r2SCAN+rVV10 gives the etch step F(g) → F (on the site's own Ge), with the surface's Ge-Ge parted (the first reaction of F• near the Ge-Ge chain bond of (*Ge)(*GeH)GeF2; once the site has reacted with 1 HF) on Ge(110), with one H on each top Ge atom (1.36 nm² cell) (remark: not checked against measurements) a reaction energy from the separated reactants to the product of -3.52 eV.
HSE06-D3(BJ)//r2SCAN+rVV10 gives the reaction C(CH3)3* → H* + CH2C(CH3)2(g) (β-hydride elimination; the group's β H atom goes to a surface Sb atom that is bonded to its site) at two bonded surface atoms (Al-C(CH3)3 and bare Sb) on otherwise clean (110)-oriented AlSb surface (1.61 nm² simulation cell) (remark: not checked against measurements) a ΔE_rxn (separated products) of 1.80 eV, a reaction energy with products still adsorbed of 1.34 eV and an E_des of the gaseous product of 0.46 eV.
optB88-vdW//rev-vdW-DF2 predicts that the reaction CH3NCH2* → CH3NCH* + H* on Sc/Si-terminated ScSi(010) (axes c < a < b) (remark: not checked against measurements) has a reaction energy relative to isolated adsorbed species, without coadsorbate interactions of 0.04 eV.
RPBE//r2SCAN+rVV10 gives the reaction Al(CH3)3(g) → Al(CH3)2* + CH3* (dissociative adsorption) at two atoms of one trimer (bare As and bare As) on (111)B-oriented InAs with a clean 2×2 surface (1.92 nm² simulation cell) (remark: not checked against measurements; other bonds change too) a reaction energy relative to the separated reactants of 1.22 eV.
rev-vdW-DF2//r2SCAN+rVV10 gives the etch step *TiI2 + *I → TiI3(g) (the Ti is an adatom, and takes I from the terrace) on (0001) surface of titanium carrying 3.4 I per nm² on the terrace (in-plane supercell area: 1.19 nm2) (remark: not checked against measurements; its electronic state is in doubt; r2SCAN+rVV10's magnetism here may be an artefact; the open-shell product is less sure) a reaction energy including product desorption of 5.91 eV and a desorption energy of the gaseous product from its lowest adsorbed form found of 5.95 eV.
r2SCAN+rVV10 gives the reaction Si-Si + HCl → Si-Cl + H-Si of one molecule with one Si-Si bond in non-crystalline SiOₓ of composition x = 1.5 (Si₄₄O₆₆ cell) (at a 2.37 Å bond chosen as representative, where the Si under attack is bound to 3 O and 1 Si and the departing Si to 2 O and 2 Si, the latter's back bonds at 99°, 109° and 117° to the bond) (remark: this method missed its lab check on reaction energies; the glass is a bond-switching model) an E(product) − E(empty glass) − E(free molecule) of -0.58 eV.
optB88-vdW//rev-vdW-DF2 predicts that the dissociation of adsorbed NHNH into adsorbed NHN and H on Ir(100) (remark: not checked against measurements) has a reaction energy relative to isolated adsorbed species, without coadsorbate interactions of 0.14 eV.
rev-vdW-DF2 on r2SCAN+rVV10 geometries gives the reaction Zn-O + NH3 → Zn-NH2 + H-O of one molecule with one Zn-O bond in InGaZnO₄ (amorphous) (one typical scissile bond of 1.97 Å, first coordination shell of the attacked Zn: 5 O, of the leaving O: 1 Zn, 3 In at 92°, 115° and 139° from the bond) (remark: the same calculation in r2SCAN+rVV10 missed its lab check on reaction energies; a learned potential made the glass; other bonds change too; the search is unsure in glasses with a metal; the attacked bond doesn't fully break) an E(product) − E(empty glass) − E(free molecule) of 1.61 eV.
optB88-vdW//rev-vdW-DF2 gives the elementary step cyclo[C(CH₃)CHCCHCH]* → cyclo[C(CH₂)CHCCHCH]* + H* on D0₂₃-type ZrAl₃(110) with Al termination (remark: not checked against measurements) a reaction energy relative to isolated adsorbed species, without coadsorbate interactions of 0.30 eV.
rev-vdW-DF2 predicts that HCOOH* decomposition to COOH* + H* over Mo(110) in the presence of coadsorbed ethylcyclopentadienyl (EtCp) at 2.3 nm⁻² (periodic surface cell of 1.75 square nanometres) (remark: not checked against measurements) has a reaction energy relative to isolated adsorbed species, without coadsorbate interactions of -0.35 eV.
optB88-vdW//rev-vdW-DF2 predicts that cyclo[C(CH₂CH₂)CHCHCHCH]_ads → cyclo[C(CHCH₂)CHCHCHCH]_ads + H_ads at the Al/Ru-terminated RuAl(110) surface (remark: not checked against measurements) has a reaction energy relative to isolated adsorbed species, without coadsorbate interactions of -0.59 eV.
rev-vdW-DF2 gives the reaction CHCHCCH(O)CH₂CH₂CC* + O* → CHCHCCH(O)CH₂CHCC* + OH* on the Rh(100) surface (remark: not checked against measurements) a reaction energy relative to isolated adsorbed species, without coadsorbate interactions of 0.55 eV.
optB88-vdW//rev-vdW-DF2 gives CH₃CHCH₂* dissociation to CH₂CHCH₂* and H* on the Al/Co-terminated CoAl(110) surface at a preadsorbed AlCl coverage of 6.6 nm⁻² (periodic surface cell of 0.91 square nanometres) (remark: not checked against measurements; an adsorbed state may be short-lived) a reaction energy relative to isolated adsorbed species, without coadsorbate interactions of 0.33 eV.
r2SCAN+rVV10//rev-vdW-DF2 gives the reaction Ni(CH3N(CH2)CH2CH2N(CH3)CH3)Cl2* → NiCl2* + CH3N(CH2)CH2CH2N(CH3)CH3* on Al-terminated NiAl(100) (remark: this method puts whole depositions too far uphill) a reaction energy relative to isolated adsorbed species, without coadsorbate interactions of 0.29 eV.
optB88-vdW//rev-vdW-DF2 gives acetylacetonate release SiH₂OC(CH₃)(CHC(CH₃)(O))* → acac* + SiH₂* on mixed Co/Si-terminated CoSi₂(110) (acac: acetylacetonate) (remark: not checked against measurements) a reaction energy relative to isolated adsorbed species, without coadsorbate interactions of 0.23 eV.
optB88-vdW//rev-vdW-DF2 gives the reaction IrCl(CO)* → IrCl* + CO* on Si-terminated IrSi(011) (axes b < a < c) precovered with 2.5 Cl per nm² (periodic surface cell of 1.57 square nanometres) (remark: this method puts whole depositions too far uphill; an adsorbed state may be short-lived) a reaction energy relative to isolated adsorbed species, without coadsorbate interactions of 0.49 eV.